{"formula": "2H-NiAgO2", "sg": "No. 194", "case": "(10-10) surface, AgO2-terminated, with 2 Ni beneath", "xc": "DFT (r2SCAN)", "surface energy [J/m²]": 0.73}
{"formula": "α-quartz GeO2", "sg": "P3121", "case": "P on Ge's site next to a vacancy of O", "xc": "DFT (r2SCAN)", "remark": "the host may rearrange around P_Ge(-1)", "pairing energy for P(Ge)⁻ + V(O)⁰ ⇌ (P(Ge)-V(O))⁻ (positive = bound) [eV]": 0.02}
{"formula": "wurtzite AlN", "sg": "No. 186", "case": "carbon replacing nitrogen", "xc": "DFT (r2SCAN)", "remark": "C_N(+4) may not be converged", "metastable (4+/3+) charge transition level above the VBM [eV]": -0.13}
{"formula": "wurtzite ZnO", "case": "diffusion of zinc-site cadmium via zinc vacancies, -2 charge state", "xc": "DFT (r2SCAN)", "migration barrier for 3D percolation [eV]": 1.06, "energy at the top of the highest solute-atom jump [eV]": 0.42}
{"formula": "intermetallic La3Pd4Zn4", "sg": "No. 71", "case": "(001) surface, La-terminated, with 2 Zn beneath and, on the other side, LaPd2-terminated, with La beneath", "xc": "DFT (r2SCAN)", "mean specific surface energy [J/m²]": 1.08, "mean direction-averaged surface stress (tensile positive) [N/m]": 0.7}
{"formula": "alpha-quartz SiO2", "sg": "No. 154", "case": "fluorine replacing oxygen neighboring carbon replacing oxygen", "xc": "hybrid DFT (HSE06)", "remark": "C_O–F_O(0) has rearranged away from the named sites; C_O–F_O(-1) has rearranged away from the named sites", "(0/-) charge transition level above the VBM [eV]": 4.44, "(0/-) charge transition level below the CBM [eV]": 3.34}
{"formula": "yttrium copper oxide (Y2Cu2O5)", "sg": "No. 62", "case": "neutral yttrium vacancy, in the yttrium-rich limit", "xc": "DFT (r2SCAN)", "E_f (unrelaxed) [eV]": 14.28, "change in net magnetisation [μB]": 3}
{"formula": "Hf3TiO8", "sg": "P-1", "case": "Hf vacancy, site 2i at 0.22 0.29 0.48", "xc": "r2SCAN with HSE06 band edges", "number of singly occupied orbitals in the +3 charge state": 1, "number of singly occupied orbitals in the +2 charge state": 0.00, "number of singly occupied orbitals in the +1 charge state": 1, "number of singly occupied orbitals in the 0 charge state": 0.00, "number of singly occupied orbitals in the -1 charge state": 1, "number of singly occupied orbitals in the -2 charge state": 0.00}